Task: estimate the r2SCAN result for La2Pt8Ge (Amm2, no. 38).
Answer: plasma frequency 3.83 eV, rms Fermi velocity 5.06 ×10⁵ m/s, resistivity times mean free path 17.8 ×10⁻¹⁶ Ω m², lowest plasma frequency 3.09 eV, highest plasma frequency 4.57 eV and resistivity times mean free path along best axis 12.6 ×10⁻¹⁶ Ω m²

Q: What does r2SCAN give for ordered Mn2Se2.5S0.5 (C2/m, no. 12)?
A: The field gradient Vzz (S) is 1.38 ×10²¹ V/m², the field gradient's asymmetry (S) is 0.61, the quadrupole coupling size (S) is 2.31 MHz and the highest NQR line (S) is 1.22 MHz.

Q: What does r2SCAN give for ordered Ti2Se2.5S0.5 (C2/m, no. 12)?
A: The absorption of a small sphere in water (400 to 700 nm) is 21 μm²/μm³ and the absorption of a small sphere in water (700 to 1350 nm) is 5.9 μm²/μm³.

Q: What does r2SCAN give for SrMnAsF (P4/nmm)?
A: The electron mass (in the ab plane) is 1.8 m_e and the electron mass (along c) is 21 m_e.

Task: estimate the r²SCAN+rVV10 result for C14H14ClNO5 (P21, no. 4).
Answer: hole mass (along b) 1.4 m_e

Q: What does r2SCAN give for HfRhCuSn (F-43m, no. 216)?
A: The nearest neighbours (Cu–Sn) is 2.78 Å, the nearest neighbours (Hf–Rh) is 2.78 Å and the nearest neighbours (Rh–Sn) is 2.78 Å.

Q: What does r2SCAN give for BaLa2Ni4Ga2 (C2/m, no. 12)?
A: The quadrupole coupling size (La) is 47.5 MHz, the highest NQR line (La) is 9.68 MHz, the field gradient Vzz (Ga) is 9.06 ×10²¹ V/m², the field gradient's asymmetry (Ga) is 0.30, the quadrupole coupling size (Ga) is 37.5 MHz and the highest NQR line (Ga) is 19.0 MHz.

Task: estimate the HSE06 result for K2YNb6Cl18 (R-3, no. 148).
Answer: sizes of the largest moments within atomic spheres (Nb) 0.11 μB

Task: estimate the r2SCAN result for ReGa3 (P42/mnm).
Answer: states at the Fermi level per eV per atom of its element (Re 5d) 0.94, states at the Fermi level per eV per atom of its element (Ga 4s) 0.036 and states at the Fermi level per eV per atom of its element (Ga 4p) 0.34

Q: What does r²SCAN+rVV10 give for Sr2CaP4 (Fdd2, no. 43)?
A: The bulk modulus is 49 GPa.

Q: What does r2SCAN give for NaSrAlF6 (Pna21, no. 33)?
A: The hole mass (along b) is 9.7 m_e and the hole mass (along c) is 34 m_e.

Task: estimate the r2SCAN result for Ti2NbMo3 (Imma, no. 74).
Answer: mean Bader charge (Ti) 1.12 e, mean Bader charge (Nb) 0.44 e and mean Bader charge (Mo) -0.89 e

Q: What does r2SCAN give for Y3Ge4 (Cmcm, no. 63)?
A: The resistivity times mean free path along worst axis is 38.7 ×10⁻¹⁶ Ω m².

Q: What does r²SCAN+rVV10 give for Ho7FeI12 (R-3)?
A: The nearest neighbours (Ho–Fe) is 2.57 Å and the nearest neighbours (Ho–I) is 3.01 Å.

Q: What does r2SCAN give for Sr8GaSn2 (C2/m, no. 12)?
A: The magnetic moment is 0.00 μB per atom.

Task: estimate the r²SCAN+rVV10 result for Au(O2)F (C2221, no. 20).
Answer: nearest neighbours (O–O) 1.32 Å, nearest neighbours (Au–O) 1.99 Å and nearest neighbours (Au–F) 2.08 Å